At the r²SCAN level, Ti3ScN4 in R-3m shows a shear modulus of elasticity of 197 GPa and an elastic modulus (E) of 476 GPa.

According to r²SCAN, the (111) surface of Sr2CuCoN2 in P42/mnm has a surface energy γ of 1.10 J/m^2.

According to r²SCAN+U, Fe2Bi5O12 in C2/m has a calculated direct gap E_g^dir of 0.32 eV.

At the r²SCANh level, TaTiHoO6 in P2_1/c (remark: 4f levels left out) shows a calculated band gap E_g of 4.87 eV.

At the r²SCAN level, Zr2S in Pnnm shows a spectral bandwidth of optical hyperbolicity of 0.00 eV, a CIELAB chroma of 3, a L* of 78, a red–green coordinate a* of 0.00, a b* of 3 and a minimum principal-axis plasma energy ħω_p,min of 1.59 eV.

According to r²SCAN, Cd4ZnO5 in I-4 has a κ_L along a at 300 K (BTE, r2SCAN) of 7.97 W/m-K, a κ_ph(300 K) parallel to b from the Peierls–Boltzmann equation at the r²SCAN level of 7.97 W/m-K, a phonon thermal conductivity along the c axis at 300 K from r2SCAN Boltzmann transport calculations of 7.51 W/m-K, a phonon mean free path at 50% cumulative lattice thermal conductivity at 300 K (BTE, r2SCAN) of 56.5 nm, a κ_L (avg., isotopically pure, 300 K, r2SCAN-BTE) of 7.98 W/m-K and a four-phonon scattering rate of heat-carrying phonons normalized to their total rate at 300 K (Boltzmann equation, r2SCAN functional) of 14.4 %.

At the r²SCAN+rVV10 level, In2ScCl5 in C2/c shows a vertical energy gap from the conduction band edge to the next band up of 0.17 eV, a smallest separation ΔE_min to the next band for near-edge hole states of 0.04 eV, a lowest hole effective mass in any crystal direction of 0.95 m_0, a m_h* along the heaviest direction of 5.39 m_0, a splitting between the spin-up and spin-down valence band maxima of 0.00 eV and a splitting between the top two valence bands at the VBM of 0.18 eV.

At the r²SCAN+rVV10 level, In3Mg5Na2 in I4/mmm shows a magnetic moment of 0.00 Bohr magnetons per atom.